Computed values

crystal; symmetry; system; functional; remark; result; experimental value
tetragonal RbKNb2O6; P4/mmm, #123; ε_[001] = -0.8%, uniaxial; SevenNet-l3i5 (machine-learned potential); -; average volume per atom 13.5 Å³ per atom; -
rhombohedral Ga5P4As; R3m, #160; -; AM05; -; CBM effective mass 0.19 m_e; -
trigonal TaReSSe3; P3m1, #156; -; PBE+D3(BJ); -; net magnetic moment μ 0.05 μB/atom; -
Bi4Se3Te3; Pm; +1% biaxial strain in the (001) plane; GFN1-xTB (tight binding); -; "E_strained − E_unstrained 1.465 meV atom⁻¹; average of the two in-plane principal stresses (tension taken as positive) 0.859 GPa"; -
As4P3I3; -; sheet; HSE06@PBE; -; calculated minimum direct band gap 0.637 eV; -
orthorhombic AlVS4; Cmmm, #65; -; SevenNet-0 (machine-learned potential); -; lowest zone-centre optic mode frequency (negative when imaginary) -126.2 1/cm; -
monoclinic TaNb2VO10; Pm, #6; ε_[010] = -1%, uniaxial; DFT-PBEsol; -; calculated E_gap 1.48 eV; -
KW3O9; P6mm; -; DFT-PBEsol; -; mean density of states in a window of roughly ±0.4 eV centred on E_F 0.128 states/eV per atom; -
orthorhombic Pt2GeSi; Pmn21, #31; (010) plane strained biaxially by +2%, remaining dimensions unchanged; r2SCAN+SOC; -; calculated E_gap 0.00 eV; -
tetragonal CaNiPCl; I-4m2, #119; -; DFT-PBE; -; formation energy per atom -0.71 eV per atom; -
InGaSSe; -; atomically thin sheet; BLYP; doubtful; CBM depth below vacuum 4.49 eV; -
MgO; Fm-3m; at 4.5 GPa; DFT-r2SCAN; -; "unit-cell edge length a 4.160 Å; ρ_calc 3.717 g/cm^3; average nearest-neighbour interatomic distance 2.080 Å; shortest O–neighbor distance in the first coordination shell 2.080 Å; longest O bond length in the first coordination shell 2.080 Å; volume strain ε_V -2.442 %"; "MgO (magnesia, Fm-3m) at ambient pressure: density = 3.58 g/cm³; MgO (periclase, Fm-3m) at ambient pressure: a = 4.211 Å (powder, from nitrate calcined at 700 C, 90 nm crystallites)"
hexagonal Cd2SeS; P63mc, #186; -; SevenNet-0 (machine-learned potential); -; average volume per atom 28.1 Å³ per atom; -
monoclinic CdCo2O3; C2/m, #12; under biaxial strain of +2% in the (001) plane; DFT-PBE; -; average volume per atom 10.9 Å³ per atom; -
Mo2SSe3; -; atomically thin sheet; PBE0@PBE; doubtful; CBM depth below vacuum 3.49 eV; -
trigonal Ga2AlN3; P3m1, #156; P3m1-type order, 33% pairs of dissimilar atoms; HSEsol; doubtful: it includes the strain energy of another functional's geometry; energy relative to the ordered P63mc structure -0.061 meV atom⁻¹; -
trigonal Cd2Zn2SeSTe2; P3m1, #156; keeping the Hg2Zn2SeSTe2 lattice; DFT-HSE06; -; calculated minimum direct band gap 1.611 eV; -
orthorhombic InGa3P2As2; Pmm2, #25; (001) plane strained biaxially by +1%, remaining dimensions unchanged; DFT-PBEsol; -; "harmonic average of the effective mass of holes over crystal directions 0.093 m_e; E_strained − E_unstrained 2.048 meV atom⁻¹; average of the two in-plane principal stresses (tension taken as positive) 1.556 GPa"; -
orthorhombic Pb3ZrTi2O9; Cmmm, #65; -; DFT-PBEsol; -; CBM effective mass 0.68 m_e; -
B2 cobalt monoaluminide; Pm-3m, #221; -; CHGNet 0.3.0 (machine-learned potential); -; "isotropic shear modulus μ (Hill approximation) 55.65 GPa; E_VRH 150.5 GPa; elastic stiffness coefficient c11 225.4 GPa; elastic stiffness coefficient c12 142.5 GPa; elastic stiffness coefficient c44 67.80 GPa; ν_VRH 0.352"; Young's modulus = 294 GPa (B2)
Sr3HfTi2O9; P4/mmm; -0.8% biaxial strain in the (110) plane; MACE-MPA-0+D3(BJ) (machine-learned potential); -; "E_strained − E_unstrained 1.839 meV atom⁻¹; average of the two in-plane principal stresses (tension taken as positive) -2.935 GPa"; -
tetragonal HfMoO4; P4/mmm, #123; -; DFT-PBEsol; not the ground state; formation energy per atom -2.67 eV per atom; -
TiCr2Ge6; C222; -; DFT-PBE; -; "ρ_calc 7.282 g/cm^3; average nearest-neighbour interatomic distance 2.592 Å; unit-cell edge length a 4.829 Å; cell parameter along the b axis 8.318 Å; cell length c 6.672 Å; Ge-site bond distance averaged over the first neighbor shell 2.834 Å"; -
orthorhombic SnHfSi2O8; Imm2, #44; under biaxial strain of +0.8% in the (001) plane; PET-OMAD-S (machine-learned potential); -; "E_strained − E_unstrained 1.362 meV atom⁻¹; average of the two in-plane principal stresses (tension taken as positive) 2.664 GPa"; -
monoclinic Mg7ZnO8; P2/m, #10; under 1.5 GPa pressure; DFT-PBE; -; "unit-cell edge length a 5.198 Å; cell parameter along the b axis 3.003 Å; cell length c 9.955 Å; ρ_calc 3.945 g/cm^3; average nearest-neighbour interatomic distance 2.114 Å; shortest Mg–neighbor distance in the first coordination shell 2.102 Å"; -
WSSe; -; sheet; PET-OMat-S (machine-learned potential); without LO-TO splitting; ω_max(Γ) 395 1/cm; -
trigonal PbGe11; P3m1, #156; -; PET-MAD-S 1.6 (machine-learned potential); -; "isotropic shear modulus μ (Hill approximation) 31.94 GPa; E_VRH 80.36 GPa; elastic stiffness coefficient c11 99.91 GPa; elastic stiffness coefficient c12 34.53 GPa; elastic stiffness coefficient c13 27.05 GPa; elastic stiffness coefficient c33 121.4 GPa"; -
rhombohedral SrZn4S5; R-3m, #166; -; PET-OMAD-S (machine-learned potential); -; average volume per atom 17.7 Å³ per atom; -
orthorhombic Ga3Al2NSb4; Imm2, #44; -; DFT-PBEsol; -; "ρ_calc 5.264 g/cm^3; average nearest-neighbour interatomic distance 2.461 Å; unit-cell edge length a 4.002 Å; cell parameter along the b axis 4.204 Å; cell length c 28.66 Å; mean N-site bond distance (CN = 4) 2.162 Å"; -
antimony(III) sulfide (Sb2S3); -; atomically thin sheet; SevenNet-0 (machine-learned potential); -; average two-dimensional elastic modulus E_2D 33.54 N/m; -
MnZnS2; Cm; -; PW91; -; largest single-site spin moment (m_max) 4.307 μB; -
tetragonal SnSi2; I-4m2, #119; under biaxial strain of -1.6% in the (110) plane; PET-MAD-S 1.6 (machine-learned potential); -; "E_strained − E_unstrained 4.246 meV atom⁻¹; average of the two in-plane principal stresses (tension taken as positive) -1.745 GPa"; -